Compound  Space group  System  Method  Remark  Result
CuPd  P3m1  on the lattice of RhPd  r2SCAN+SOC  -  density of states within about 0.2 eV of the Fermi level 0.569 states/eV per atom; mean Fermi velocity 5.591 10⁵ m/s
tetragonal Au1 La2 Sc1  P4mm  -  HSE06  doubtful: it relaxed to a cell whose proportions differ from the given one's by over 8%  volume 29 Å³/atom